Simulation summary

* CaAuAs (calcium gold arsenide) (space group P63/mmc): r2SCAN meta-GGA enthalpy of formation -1.0 eV per atom